Calculations on the (1 0 0) facet of Mn2FeGa (No. 44) with DFT-r2SCAN yield a work function φ of 3.99 eV.

With PBE0, we obtain for BeCl2 (No. 205) a high-frequency dielectric constant of 2.44, a wavenumber of the lowest optical phonon at the Γ point of 41 1/cm and a max. Gamma-point phonon frequency (incl. LO/TO splitting) of 666 1/cm.